Computed values

HSE06 on r2SCAN geometries predicts that an O atom (bonded to 1 Ga and 2 Zn; 2.55 Å from the defect) at interstitial H (charge -1; as H on metal; nearest metals Zn at 1.7 Å, Zn at 1.7 Å, Zn at 2.6 Å, Zn at 2.8 Å and Zn at 3.3 Å) in amorphous form of InGaZnO4 (remark: such values missed their lab check; a learned potential made the glass; usually not the lowest form at this charge; includes a lasting rearrangement of the glass) has a ¹⁷O quadrupolar coupling constant C_Q of 5.99 MHz.